{"compound": "monoclinic MgZn3S3Se", "space_group": "Cm", "method": "r2SCAN+D4", "relative permittivity εr (electronic contribution, averaged over directions)": 5.177, "polarization-averaged long-wavelength refractive index": 2.275}
{"compound": "orthorhombic In2SeBrCl3", "space_group": "Fmm2", "method": "DFT (PBEsol)", "remark": "doubtful", "relative permittivity εr (electronic contribution, averaged over directions)": 5.243, "polarization-averaged long-wavelength refractive index": 2.290}
{"compound": "tetragonal ordered CdS0.25Te0.75", "space_group": "I-42m", "method": "DFT (PBEsol)", "remark": "doubtful", "relative permittivity εr (electronic contribution, averaged over directions)": 8.611, "polarization-averaged long-wavelength refractive index": 2.934}
{"compound": "B-V2O5", "space_group": "C2/c", "system": "+1.5% shear strain between [001] and [010]", "experimental value": "unstrained V2O5 (Pmmn): electronic permittivity = 4, refractive index = 2.42", "method": "r2SCAN+D3(BJ)", "relative permittivity εr (electronic contribution, averaged over directions)": 7.925, "polarization-averaged long-wavelength refractive index": 2.815}
{"compound": "tetragonal K2ZnSiTe4", "space_group": "I-42m", "method": "N12", "remark": "doubtful", "relative permittivity εr (electronic contribution, averaged over directions)": 6.702, "polarization-averaged long-wavelength refractive index": 2.589}
{"compound": "orthorhombic LaHfNO2", "space_group": "I2_12_12_1", "method": "DFT (PBEsol)", "relative permittivity εr (electronic contribution, averaged over directions)": 6.436, "polarization-averaged long-wavelength refractive index": 2.537}
{"compound": "monoclinic LiVSe3", "space_group": "Cm", "method": "DFT (r2SCAN)", "remark": "doubtful", "relative permittivity εr (electronic contribution, averaged over directions)": 6.995, "polarization-averaged long-wavelength refractive index": 2.645}
{"compound": "tetragonal BaMgBiF", "space_group": "P4/nmm", "system": "-1% biaxial strain in the (001) plane", "method": "DFT (PBEsol)", "remark": "doubtful", "relative permittivity εr (electronic contribution, averaged over directions)": 8.283, "polarization-averaged long-wavelength refractive index": 2.878}
{"compound": "trigonal RbCdBiI6", "space_group": "P312", "system": "at 1.5 GPa", "method": "r2SCAN+D3(BJ)-ATM", "relative permittivity εr (electronic contribution, averaged over directions)": 4.498, "polarization-averaged long-wavelength refractive index": 2.121, "double refraction (ne − no)": -0.177}
{"compound": "monoclinic LiTa3O8", "space_group": "Cm", "method": "DFT (r2SCAN)", "relative permittivity εr (electronic contribution, averaged over directions)": 4.075, "polarization-averaged long-wavelength refractive index": 2.019}
{"compound": "tetragonal ZnIn2Te4", "space_group": "P-42m", "method": "DFT (PBEsol)", "remark": "doubtful", "relative permittivity εr (electronic contribution, averaged over directions)": 10.81, "polarization-averaged long-wavelength refractive index": 3.288}
{"compound": "monoclinic Li2Al2S3Se", "space_group": "C2", "method": "DFT (PBEsol)", "relative permittivity εr (electronic contribution, averaged over directions)": 4.593, "polarization-averaged long-wavelength refractive index": 2.143}